Simulation summary

- Hf3SiO8 (110) surface (space group P-43m): r2SCAN+rVV10 surface formation energy 2.12 J m⁻²
- Ga2Fe5Si (114) surface (space group I4/mmm): r2SCAN surface formation energy 1.51 J m⁻²
- YCu2Si2 (space group I4/mmm), (103) surface: r2SCAN surface formation energy 1.42 J m⁻²
- SbN3Cl4 (10-1) surface (space group P21/c): r2SCAN+rVV10 surface formation energy 0.11 J m⁻²